First-principles data

Formula & Space group & System & Method & Remark & Result \\
\hline
Os$_{2}$Al$_{3}$ & I4/mmm & freestanding 0.63-nm-diameter nanowire oriented along the [100] direction, 7 atoms per unit cell, composition Al$_{4}$Os$_{3}$ & RPBE on rescaled r2SCAN geometries & functionals differ widely on its moments & N(E$_{F}$) 0.933 states/(eV atom) \\
Cu & Fm$\bar{3}$m & free-standing (111) slab, 1.24 nm thick,, 6 atomic layers thick, top surface covered by an ordered chlorine overlayer at 9 atoms nm⁻² & DFT-r2SCAN & - & electronic density of states D(E$_{F}$) per atom of the conducting material 0.318 states/(eV atom) \\
Mo & Im$\bar{3}$m & random substitution of molybdenum by copper, c = 12.0/100 per lattice site & LDA on PBEsol geometries & - & N(E$_{F}$) 0.67 states/(eV atom) \\
MoP & P$\bar{6}$m2 & free-standing (11$\bar{2}$0) slab, 0.65 nm thick,, 4 atomic layers thick, top surface covered by an ordered oxygen overlayer at 5.6 atoms nm⁻² & PBEsol + non-self-consistent spin-orbit coupling on rescaled r2SCAN geometries & a lower magnetic state may have been missed; functionals differ widely on its moments & electronic density of states D(E$_{F}$) per atom of the conducting material 0.575 states/(eV atom) \\
TaSi$_{2}$ & P6$_{2}$22 & free-standing (10$\bar{1}$1) slab, 1.13 nm thick,, atomic layers: 29, termination: Si on both faces, as-cut spacing to next Si layer: 0.67 Å & PBEsol + non-self-consistent spin-orbit coupling on rescaled r2SCAN geometries & - & N(E$_{F}$) 0.475 states/(eV atom) \\
Al3Hf & I4/mmm & free-standing 0.44 nm diameter [001] nanowire, D022 structure, 8 atoms per repeat, as Al6Hf2 & PBEsol on rescaled r2SCAN geometries & partly reconstructed from the ideal cut & N(E$_{F}$) 0.482 states/(eV atom) \\
PdSi & Pnma & freestanding 0.86-nm-diameter nanowire oriented along the [001] direction, 24 atoms per unit cell, composition Pd$_{12}$Si$_{12}$ & PBEsol on rescaled r2SCAN geometries & partly reconstructed from the ideal cut & N(E$_{F}$) 0.323 states/(eV atom) \\
TiSi$_{2}$ & Fddd & random substitution of silicon by aluminum, concentration 18% on the silicon sublattice, 11.9 per 100 sites overall & r2SCAN on PBEsol geometries & - & N(E$_{F}$) 0.46 states/(eV atom) \\